DFT results

r2SCAN+rVV10 gives Cs3PtP2 in No. 15 a real relative permittivity (n² − k²) at 633 nm of 6.8 and an ε″(633 nm) of 5.9.
r2SCAN gives Th2CoB10 in No. 55 a real relative permittivity (n² − k²) at 633 nm of 3.5 and an ε″(633 nm) of 10.
r2SCAN gives ScCo3GeC in No. 191 a real relative permittivity (n² − k²) at 633 nm of 2.8 and an ε″(633 nm) of 23.
r2SCAN gives Y2TiRh4Ge3 in No. 115 a real relative permittivity (n² − k²) at 633 nm of 4.8 and an ε″(633 nm) of 19.
r2SCAN gives Ba2AuZn4Ga3 in No. 115 a real relative permittivity (n² − k²) at 633 nm of -8.1 and an ε″(633 nm) of 21.
r2SCAN gives Ti2PtGa in No. 123 a real relative permittivity (n² − k²) at 633 nm of -2.0 and an ε″(633 nm) of 17.
r2SCAN gives Y5AgZn2 in No. 140 a real relative permittivity (n² − k²) at 633 nm of -9.2 and an ε″(633 nm) of 11.
r2SCAN gives Sc4Ru2PdZn in R-3m a real relative permittivity (n² − k²) at 633 nm of -2.2 and an ε″(633 nm) of 13.
r2SCAN gives LaAu2Ga2 in P4/nmm a real relative permittivity (n² − k²) at 633 nm of -4.8 and an ε″(633 nm) of 18.
r2SCAN gives YMg2GeN in P4/mmm a real relative permittivity (n² − k²) at 633 nm of 13 and an ε″(633 nm) of 11.
r2SCAN gives Sr3Mg8Zn3 in No. 71 a real relative permittivity (n² − k²) at 633 nm of -16 and an ε″(633 nm) of 14.
r2SCAN predicts that Sc2Ni2Rh4B in No. 139 has a real relative permittivity (n² − k²) at 633 nm of 5.6 and an ε″(633 nm) of 27.